Relaxed structures from a DFT study of As on Si's site at the Si core of the Frank partial of vacancy type in SiC (P63mc)

They can include metastable forms and reference structures, such as a clean host or a free molecule. Learned potentials proposed many of the starting structures, and made any amorphous part.

The defect in the dipole's cell (AsC360Si359, net moment 1 μB), relaxed in r2SCAN:
720
Lattice="15.9459 -19.0004 0.0069 16.0182 19.0004 0.1043 0 0 12.3107" pbc="T T T"
Si 19.473 -8.435 0.047
C 14.195 -6.487 0.048
C 21.252 -8.996 0.051
Si 24.798 -8.04 0.065
C 19.481 -6.546 0.067
Si 15.981 -5.929 0.064
Si 21.236 -5.866 0.071
C 16.03 -4.059 0.097
C 21.251 -3.999 0.087
C 10.709 -3.707 0.064
Si 17.793 -3.438 0.099
Si 12.548 -3.335 0.098
C 17.87 -1.564 0.131
Si 16.129 -0.935 0.146
Si 21.34 -0.93 0.115
C 8.988 2.864 0.117
C 19.481 3.425 0.134
Si 10.732 3.746 0.149
Si 21.236 3.993 0.112
Si 16.028 4.058 0.14
C 10.688 5.604 0.113
Si 7.118 5.746 0.065
C 16.01 5.931 0.115
C 21.275 5.85 0.1
Si 12.457 6.375 0.114
Si 17.769 6.573 0.107
C 7.127 7.654 0.064
C 12.468 8.253 0.094
C 17.768 8.464 0.087
Si 10.66 8.682 0.086
Si 15.991 9.079 0.088
C 10.663 10.563 0.067
C 12.691 -1.51 0.177
Si 10.98 -0.87 0.229
C 16.116 0.931 0.172
C 21.184 0.905 0.179
Si 14.382 1.551 0.194
Si 19.482 1.558 0.17
C 14.291 3.41 0.153
C 11.042 0.918 0.287
Si 9.221 1.023 0.394
Si 6.354 0.231 1.223
C 4.492 -0.357 1.348
C 7.998 -3.317 1.406
C 2.628 -2.902 1.45
Si 4.457 -2.306 1.421
Si 0.79 0.324 1.435
C 16.784 -16.753 1.476
C 18.618 -14.2 1.522
C 13.234 -14.037 1.508
Si 15.033 -13.487 1.518
Si 20.407 -13.518 1.548
C 15.042 -11.569 1.544
C 9.731 -11.098 1.522
Si 13.287 -10.821 1.538
C 7.945 -8.387 1.503
Si 11.514 -8.146 1.54
C 6.165 -5.674 1.478
Si 7.97 -5.223 1.463
C 25.244 0.477 1.463
Si 27.18 0.533 1.533
C 6.349 2.285 1.479
Si 2.665 2.878 1.473
C 20.402 -11.588 1.574
Si 18.608 -10.996 1.562
C 18.598 -9.096 1.58
C 13.266 -8.929 1.555
C 23.925 -8.747 1.602
Si 16.83 -8.456 1.576
Si 22.118 -8.306 1.595
C 16.844 -6.567 1.6
C 22.118 -6.437 1.607
C 11.519 -6.264 1.556
Si 18.61 -5.937 1.609
Si 13.339 -5.831 1.589
Si 23.865 -5.71 1.603
C 18.645 -4.063 1.633
C 13.397 -3.982 1.632
C 23.843 -3.888 1.603
Si 15.182 -3.418 1.641
Si 20.395 -3.406 1.633
Si 9.816 -3.01 1.606
Si 25.495 -2.972 1.599
C 29.111 -2.934 1.58
Si 24.222 -1.096 1.57
C 30.896 -0.306 1.554
C 27.368 2.522 1.581
Si 29.19 3.026 1.588
Si 8.037 3.307 1.63
Si 23.894 3.8 1.589
C 8.029 5.218 1.617
C 23.934 5.644 1.603
C 18.64 5.933 1.649
Si 25.757 6.004 1.61
Si 9.777 6.097 1.644
Si 20.415 6.508 1.638
C 9.797 7.981 1.627
Si 7.982 8.374 1.605
C 15.123 8.423 1.631
C 20.418 8.39 1.621
Si 23.994 8.724 1.613
Si 13.329 8.942 1.629
Si 18.655 9.077 1.623
C 13.319 10.841 1.61
C 18.642 10.976 1.607
Si 11.51 11.299 1.604
Si 22.202 11.416 1.603
Si 16.858 11.633 1.605
C 11.496 13.215 1.594
C 16.842 13.555 1.588
Si 13.218 14.088 1.588
Si 18.639 14.174 1.58
Si 14.973 16.755 1.566
C 15.276 -1.553 1.685
C 20.488 -1.543 1.663
Si 13.549 -0.915 1.714
Si 18.726 -0.936 1.674
C 13.565 0.927 1.745
C 18.677 0.929 1.715
As 22.225 1.454 1.735
Si 16.944 1.563 1.711
C 11.678 3.321 1.7
C 16.891 3.44 1.682
C 22.092 3.378 1.662
Si 13.408 3.99 1.689
Si 18.636 4.06 1.673
C 13.371 5.841 1.657
Si 15.125 6.537 1.651
C 9.949 -1.179 1.797
Si 11.826 1.507 1.8
C 8.763 -0.069 2.042
C 7.282 -0.56 2.609
Si 7.18 -2.51 2.9
Si 3.566 0.305 2.921
C 14.046 -16.691 3.018
Si 15.876 -16.097 3.021
Si 8.847 -7.848 3.042
C 8.832 -5.949 3.02
Si 5.312 -4.947 3.01
C 5.345 -3.003 2.97
C 1.72 -0.325 2.962
Si 24.582 1.255 3.044
C 3.587 2.237 3.002
Si 5.404 2.908 3.027
C 15.916 -14.171 3.052
Si 17.714 -13.555 3.065
Si 12.385 -13.296 3.052
C 17.718 -11.636 3.094
C 12.384 -11.383 3.074
Si 15.943 -10.968 3.088
Si 21.265 -10.885 3.121
Si 10.638 -10.568 3.064
C 15.936 -9.073 3.108
C 21.252 -8.996 3.129
C 10.6 -8.676 3.072
Si 14.178 -8.365 3.101
Si 19.474 -8.434 3.125
Si 24.798 -8.04 3.142
C 14.196 -6.487 3.125
C 19.481 -6.546 3.145
C 24.8 -6.169 3.141
Si 15.982 -5.929 3.142
Si 21.236 -5.865 3.149
Si 10.661 -5.571 3.094
Si 26.522 -5.266 3.139
C 10.709 -3.707 3.142
Si 22.994 -3.315 3.143
C 26.494 -3.334 3.135
Si 28.163 -2.332 3.117
C 23.16 -1.413 3.132
C 28.076 -0.27 3.079
Si 29.968 0.355 3.094
C 24.7 3.089 3.12
Si 26.556 3.326 3.129
C 5.383 4.871 3.08
C 26.603 5.248 3.148
Si 7.118 5.746 3.143
Si 23.077 6.329 3.15
C 7.127 7.654 3.142
C 10.663 10.563 3.145
C 21.304 10.846 3.144
C 15.975 10.981 3.148
Si 14.175 11.553 3.145
Si 19.538 11.587 3.142
C 14.148 13.494 3.129
C 19.528 13.507 3.123
Si 15.929 14.188 3.124
C 15.904 16.117 3.106
Si 17.728 16.751 3.091
C 16.03 -4.059 3.174
C 21.254 -3.997 3.166
Si 17.794 -3.438 3.178
Si 12.548 -3.336 3.175
C 17.872 -1.564 3.211
Si 16.131 -0.935 3.225
Si 21.355 -0.928 3.209
C 8.988 2.864 3.195
C 14.292 3.41 3.232
C 19.491 3.422 3.212
Si 10.732 3.746 3.227
Si 21.246 3.987 3.215
Si 16.029 4.057 3.219
C 10.688 5.604 3.191
C 21.279 5.846 3.176
C 16.01 5.931 3.193
Si 12.457 6.375 3.192
Si 17.77 6.572 3.186
C 23.077 8.203 3.151
C 12.468 8.254 3.172
C 17.768 8.464 3.165
Si 10.66 8.682 3.163
Si 21.322 8.956 3.156
Si 15.991 9.079 3.166
C 12.69 -1.51 3.255
Si 10.979 -0.87 3.307
C 16.119 0.93 3.253
C 21.253 0.908 3.317
Si 14.385 1.55 3.274
Si 19.523 1.554 3.254
C 11.041 0.918 3.365
Si 9.221 1.023 3.472
Si 6.354 0.231 4.301
C 4.492 -0.357 4.426
Si 7.97 -5.223 4.541
C 7.998 -3.317 4.484
C 2.628 -2.901 4.527
Si 4.456 -2.305 4.499
Si 0.792 0.324 4.513
C 16.785 -16.752 4.554
C 18.619 -14.2 4.6
C 13.238 -14.034 4.586
Si 15.035 -13.486 4.595
Si 20.407 -13.518 4.626
C 15.044 -11.568 4.622
C 9.732 -11.097 4.6
Si 18.608 -10.996 4.639
Si 13.287 -10.821 4.616
C 13.266 -8.929 4.633
C 7.945 -8.386 4.581
Si 11.514 -8.146 4.617
C 11.519 -6.264 4.634
C 6.164 -5.674 4.556
C 30.9 -0.306 4.633
C 25.342 0.437 4.557
Si 27.234 0.522 4.62
C 6.349 2.285 4.557
Si 2.666 2.878 4.551
Si 14.975 16.755 4.644
C 20.402 -11.588 4.651
C 18.598 -9.096 4.657
C 23.925 -8.747 4.679
Si 16.83 -8.456 4.653
Si 22.118 -8.306 4.673
C 16.844 -6.567 4.677
C 22.118 -6.437 4.685
Si 18.61 -5.937 4.687
Si 13.339 -5.831 4.666
Si 23.866 -5.711 4.681
C 18.647 -4.063 4.711
C 13.397 -3.982 4.71
C 23.846 -3.891 4.681
Si 15.182 -3.418 4.719
Si 20.397 -3.405 4.712
Si 9.816 -3.011 4.684
Si 25.499 -2.976 4.677
C 29.113 -2.934 4.658
C 20.491 -1.543 4.744
Si 24.239 -1.097 4.652
C 27.379 2.524 4.661
Si 29.197 3.03 4.667
Si 8.037 3.307 4.708
C 22.101 3.351 4.744
Si 23.883 3.8 4.676
C 8.029 5.218 4.694
C 23.937 5.647 4.68
C 13.371 5.841 4.735
C 18.642 5.931 4.726
Si 25.757 6.006 4.691
Si 9.776 6.097 4.721
Si 15.125 6.537 4.729
Si 20.417 6.506 4.716
C 9.797 7.981 4.705
Si 7.982 8.374 4.683
C 15.123 8.423 4.709
C 20.419 8.389 4.698
Si 23.995 8.724 4.691
Si 13.329 8.942 4.707
Si 18.656 9.077 4.7
C 13.319 10.842 4.687
C 18.642 10.976 4.684
Si 11.51 11.299 4.682
Si 22.202 11.416 4.681
Si 16.858 11.633 4.683
C 11.496 13.215 4.672
C 16.842 13.555 4.666
Si 13.218 14.088 4.666
Si 18.639 14.174 4.657
C 15.276 -1.554 4.762
Si 13.549 -0.915 4.791
Si 18.731 -0.937 4.752
C 13.565 0.926 4.823
C 18.696 0.927 4.791
Si 16.957 1.562 4.787
C 11.678 3.321 4.778
C 16.895 3.438 4.759
Si 13.408 3.99 4.766
Si 18.641 4.055 4.752
C 9.949 -1.179 4.875
Si 11.826 1.507 4.878
Si 22.216 1.497 4.875
C 8.763 -0.069 5.12
C 7.281 -0.56 5.687
C 5.345 -3.003 6.048
Si 7.18 -2.51 5.978
C 1.72 -0.324 6.041
Si 3.566 0.306 6
Si 24.509 1.262 6.018
C 14.048 -16.69 6.097
Si 15.878 -16.097 6.1
C 15.916 -14.171 6.13
Si 17.715 -13.555 6.142
Si 12.386 -13.295 6.13
Si 10.639 -10.567 6.142
Si 8.847 -7.848 6.12
C 8.832 -5.949 6.098
Si 5.312 -4.947 6.087
C 3.587 2.238 6.081
Si 5.404 2.908 6.105
C 17.718 -11.636 6.172
C 12.386 -11.381 6.151
Si 15.944 -10.968 6.166
Si 21.265 -10.885 6.199
C 15.936 -9.073 6.186
C 21.252 -8.997 6.206
C 10.601 -8.676 6.15
Si 14.178 -8.365 6.178
Si 19.474 -8.434 6.202
Si 24.799 -8.04 6.22
C 14.196 -6.487 6.203
C 19.481 -6.546 6.223
C 24.801 -6.169 6.219
Si 15.982 -5.929 6.219
Si 21.237 -5.866 6.227
Si 10.661 -5.571 6.172
Si 26.523 -5.266 6.218
C 21.255 -3.999 6.243
C 10.708 -3.707 6.219
Si 22.994 -3.316 6.22
C 26.496 -3.335 6.214
Si 28.167 -2.333 6.196
C 23.162 -1.419 6.206
C 28.094 -0.271 6.165
Si 29.976 0.355 6.177
C 24.709 3.094 6.195
Si 26.553 3.326 6.207
C 5.383 4.871 6.157
C 26.606 5.25 6.224
Si 7.118 5.746 6.221
Si 23.077 6.329 6.225
C 7.127 7.654 6.219
C 23.078 8.204 6.228
C 12.468 8.254 6.25
C 17.769 8.463 6.242
Si 10.66 8.682 6.241
Si 21.322 8.956 6.233
Si 15.992 9.079 6.243
C 10.663 10.563 6.222
C 21.304 10.847 6.222
C 15.975 10.981 6.226
Si 14.175 11.553 6.223
Si 19.538 11.587 6.22
C 14.148 13.494 6.208
C 19.528 13.507 6.2
Si 15.929 14.188 6.202
C 15.905 16.117 6.184
Si 17.728 16.751 6.169
C 16.03 -4.059 6.252
Si 17.794 -3.438 6.255
Si 12.548 -3.336 6.253
C 17.872 -1.564 6.287
C 12.69 -1.511 6.332
Si 16.132 -0.936 6.301
Si 21.363 -0.911 6.286
C 16.123 0.93 6.327
Si 19.546 1.549 6.335
Si 14.387 1.55 6.349
C 8.987 2.864 6.272
C 14.293 3.41 6.308
C 19.495 3.42 6.291
Si 10.732 3.746 6.304
Si 21.254 3.98 6.282
Si 16.031 4.057 6.295
C 10.688 5.605 6.268
C 21.279 5.845 6.254
C 16.01 5.93 6.27
Si 12.457 6.375 6.269
Si 17.771 6.571 6.262
Si 10.979 -0.87 6.384
C 11.04 0.918 6.442
C 21.284 0.917 6.384
Si 9.22 1.023 6.549
Si 6.354 0.231 7.379
C 4.492 -0.357 7.504
C 16.785 -16.752 7.633
C 6.164 -5.674 7.633
Si 7.97 -5.223 7.618
C 7.998 -3.317 7.561
C 2.628 -2.902 7.606
Si 4.456 -2.306 7.576
Si 0.793 0.324 7.593
C 25.288 0.455 7.59
C 6.349 2.285 7.635
Si 2.666 2.878 7.629
C 18.619 -14.2 7.678
C 13.236 -14.035 7.664
Si 15.034 -13.487 7.673
Si 20.407 -13.518 7.704
C 15.043 -11.568 7.7
C 20.402 -11.588 7.729
C 9.732 -11.097 7.678
Si 18.608 -10.996 7.717
Si 13.287 -10.821 7.694
C 18.598 -9.096 7.735
C 13.266 -8.929 7.711
Si 16.83 -8.456 7.731
C 7.945 -8.386 7.659
Si 11.514 -8.146 7.695
C 11.519 -6.264 7.711
Si 13.339 -5.831 7.744
C 29.113 -2.935 7.738
Si 24.233 -1.099 7.723
C 30.902 -0.306 7.715
Si 27.204 0.528 7.681
C 27.373 2.522 7.737
Si 29.193 3.028 7.744
Si 23.883 3.797 7.747
C 16.841 13.555 7.744
Si 13.218 14.088 7.745
Si 18.639 14.174 7.735
Si 14.975 16.755 7.723
C 23.925 -8.748 7.757
Si 22.119 -8.306 7.75
C 16.844 -6.567 7.755
C 22.118 -6.438 7.763
Si 18.61 -5.937 7.764
Si 23.866 -5.711 7.759
C 18.647 -4.064 7.788
C 13.397 -3.982 7.787
C 23.845 -3.891 7.759
Si 15.181 -3.418 7.796
Si 20.397 -3.405 7.787
Si 9.816 -3.011 7.762
Si 25.498 -2.975 7.756
C 15.275 -1.554 7.838
C 20.491 -1.544 7.817
Si 18.731 -0.937 7.827
Si 8.037 3.307 7.786
C 16.895 3.439 7.836
C 22.096 3.355 7.826
Si 13.408 3.99 7.843
Si 18.641 4.055 7.826
C 8.029 5.218 7.772
C 23.935 5.646 7.755
C 13.371 5.841 7.812
C 18.641 5.931 7.803
Si 25.757 6.004 7.766
Si 9.776 6.097 7.799
Si 15.125 6.537 7.806
Si 20.416 6.506 7.79
C 9.797 7.981 7.782
Si 7.982 8.374 7.761
C 15.123 8.423 7.786
C 20.418 8.389 7.775
Si 23.995 8.724 7.768
Si 13.329 8.942 7.784
Si 18.656 9.077 7.777
C 13.319 10.841 7.765
C 18.642 10.976 7.762
Si 11.511 11.299 7.76
Si 22.202 11.416 7.758
Si 16.858 11.633 7.761
C 11.496 13.215 7.75
Si 13.548 -0.915 7.868
C 13.564 0.926 7.897
C 18.693 0.928 7.866
Si 16.956 1.562 7.862
C 11.678 3.321 7.854
C 9.949 -1.179 7.953
Si 11.825 1.507 7.954
Si 22.178 1.504 7.972
C 8.763 -0.069 8.198
C 7.281 -0.56 8.765
C 5.345 -3.003 9.126
Si 7.18 -2.51 9.056
C 1.72 -0.325 9.12
Si 3.566 0.305 9.078
Si 24.48 1.27 9.067
C 14.044 -16.691 9.174
Si 15.875 -16.097 9.177
C 15.915 -14.172 9.208
Si 17.714 -13.556 9.22
Si 12.384 -13.297 9.207
C 17.718 -11.636 9.249
C 12.384 -11.383 9.229
Si 15.943 -10.969 9.244
Si 10.638 -10.568 9.219
C 10.6 -8.676 9.228
Si 8.847 -7.849 9.198
C 8.832 -5.949 9.175
Si 10.661 -5.571 9.25
Si 5.312 -4.947 9.165
C 28.067 -0.27 9.236
C 3.587 2.237 9.159
Si 5.404 2.908 9.183
C 5.383 4.871 9.235
Si 17.728 16.751 9.248
Si 21.265 -10.885 9.277
C 15.936 -9.073 9.263
C 21.252 -8.997 9.284
Si 14.178 -8.365 9.256
Si 19.473 -8.435 9.28
Si 24.798 -8.041 9.298
C 14.195 -6.487 9.281
C 19.481 -6.547 9.3
C 24.8 -6.169 9.297
Si 15.981 -5.93 9.297
Si 21.236 -5.867 9.303
Si 26.521 -5.266 9.296
C 16.029 -4.059 9.329
C 21.253 -4.001 9.32
C 10.709 -3.707 9.297
Si 17.793 -3.438 9.331
Si 12.548 -3.336 9.33
Si 22.991 -3.316 9.297
C 26.493 -3.336 9.293
Si 28.16 -2.332 9.273
C 23.154 -1.419 9.282
Si 29.964 0.355 9.252
C 24.701 3.094 9.271
Si 26.546 3.324 9.283
C 26.603 5.248 9.301
C 10.688 5.604 9.346
Si 7.118 5.746 9.298
C 21.276 5.849 9.331
C 16.009 5.931 9.347
Si 23.076 6.328 9.301
Si 12.457 6.375 9.347
Si 17.77 6.572 9.338
C 7.127 7.654 9.297
C 23.077 8.204 9.305
C 12.468 8.253 9.327
C 17.769 8.464 9.32
Si 10.66 8.681 9.319
Si 21.322 8.956 9.31
Si 15.991 9.079 9.321
C 10.663 10.563 9.3
C 21.304 10.846 9.299
C 15.975 10.981 9.303
Si 14.175 11.553 9.301
Si 19.538 11.587 9.297
C 14.148 13.494 9.286
C 19.528 13.507 9.278
Si 15.929 14.188 9.28
C 15.904 16.117 9.263
C 17.869 -1.565 9.361
C 12.69 -1.51 9.41
Si 16.129 -0.935 9.376
Si 21.355 -0.914 9.36
C 16.115 0.93 9.399
Si 14.382 1.55 9.424
Si 19.526 1.55 9.414
C 8.988 2.864 9.35
C 14.291 3.41 9.385
C 19.489 3.422 9.369
Si 10.732 3.746 9.382
Si 21.247 3.987 9.357
Si 16.029 4.057 9.371
Si 10.979 -0.87 9.462
C 11.041 0.918 9.519
C 21.256 0.914 9.469
Si 9.221 1.023 9.627
Si 6.354 0.231 10.456
C 7.998 -3.317 10.639
C 4.492 -0.357 10.582
C 16.783 -16.753 10.71
C 13.234 -14.037 10.741
C 7.945 -8.387 10.737
C 6.165 -5.674 10.711
Si 7.97 -5.223 10.696
C 2.628 -2.902 10.683
Si 4.457 -2.306 10.654
Si 0.789 0.324 10.669
C 25.255 0.465 10.668
C 6.349 2.285 10.713
Si 2.665 2.878 10.706
C 18.618 -14.2 10.755
Si 15.032 -13.488 10.751
Si 20.407 -13.518 10.781
C 15.042 -11.569 10.777
C 20.402 -11.588 10.807
C 9.731 -11.098 10.755
Si 18.608 -10.996 10.795
Si 13.286 -10.822 10.772
C 18.598 -9.096 10.813
C 13.266 -8.929 10.788
C 23.925 -8.748 10.835
Si 16.83 -8.457 10.809
Si 22.118 -8.306 10.828
Si 11.514 -8.146 10.773
C 16.843 -6.568 10.833
C 22.117 -6.438 10.841
C 11.519 -6.264 10.789
Si 18.609 -5.938 10.841
Si 13.339 -5.831 10.822
Si 23.865 -5.71 10.837
C 23.842 -3.89 10.837
Si 9.817 -3.011 10.839
Si 25.495 -2.973 10.833
C 29.11 -2.933 10.815
Si 24.224 -1.098 10.798
C 30.893 -0.306 10.791
Si 27.182 0.53 10.757
C 27.367 2.521 10.815
Si 29.188 3.026 10.821
Si 23.878 3.796 10.823
C 8.029 5.218 10.85
C 23.933 5.645 10.832
Si 25.755 6.003 10.843
Si 7.982 8.374 10.838
Si 23.995 8.723 10.845
C 13.319 10.841 10.843
C 18.642 10.976 10.84
Si 11.51 11.299 10.838
Si 22.202 11.416 10.836
Si 16.858 11.633 10.838
C 11.496 13.214 10.828
C 16.842 13.555 10.821
Si 13.217 14.088 10.822
Si 18.639 14.174 10.813
Si 14.972 16.755 10.8
C 18.644 -4.065 10.865
C 13.397 -3.982 10.865
Si 15.181 -3.418 10.873
Si 20.393 -3.409 10.863
C 15.276 -1.553 10.916
C 20.48 -1.55 10.888
Si 13.548 -0.915 10.946
Si 18.721 -0.938 10.902
C 18.667 0.926 10.937
Si 16.939 1.562 10.935
Si 8.037 3.307 10.863
C 11.678 3.321 10.933
C 16.889 3.44 10.913
C 22.089 3.359 10.9
Si 13.408 3.99 10.921
Si 18.634 4.059 10.901
C 13.371 5.841 10.89
C 18.639 5.933 10.88
Si 9.777 6.097 10.877
Si 15.125 6.537 10.884
Si 20.414 6.509 10.867
C 9.797 7.981 10.86
C 15.123 8.423 10.864
C 20.418 8.391 10.853
Si 13.329 8.942 10.862
Si 18.655 9.078 10.855
C 9.949 -1.179 11.03
C 13.564 0.927 10.976
Si 11.825 1.507 11.032
Si 22.153 1.509 11.03
C 8.764 -0.069 11.275
C 7.282 -0.56 11.842
Si 7.18 -2.51 12.133
Si 5.313 -4.947 12.242
C 5.346 -3.003 12.203
C 1.719 -0.325 12.196
Si 3.566 0.305 12.155
Si 24.456 1.272 12.168
C 3.587 2.237 12.236
C 14.041 -16.692 12.251
Si 15.874 -16.098 12.255
C 15.914 -14.172 12.285
Si 17.713 -13.556 12.298
Si 12.383 -13.297 12.284
C 17.718 -11.636 12.327
C 12.384 -11.383 12.306
Si 15.943 -10.969 12.321
Si 10.638 -10.568 12.296
C 15.936 -9.073 12.341
C 10.6 -8.677 12.305
Si 14.178 -8.365 12.334
Si 8.847 -7.849 12.275
C 8.832 -5.949 12.253
Si 10.661 -5.571 12.327
C 28.052 -0.27 12.314
Si 29.958 0.356 12.329
Si 5.404 2.908 12.26
C 24.697 3.095 12.348
C 5.383 4.871 12.313
C 15.904 16.117 12.339
Si 17.728 16.75 12.324
Si 21.265 -10.885 12.354
C 24.8 -6.169 12.375
Si 26.521 -5.267 12.373
Si 22.99 -3.314 12.375
C 26.492 -3.337 12.369
Si 28.157 -2.333 12.351
C 23.148 -1.412 12.361
Si 26.544 3.323 12.359
C 26.602 5.247 12.379
Si 23.076 6.327 12.379
C 23.077 8.202 12.384
Si 21.322 8.956 12.389
C 21.304 10.846 12.377
C 15.974 10.981 12.381
Si 14.174 11.553 12.378
Si 19.538 11.586 12.375
C 14.148 13.494 12.363
C 19.529 13.507 12.356
Si 15.929 14.188 12.357
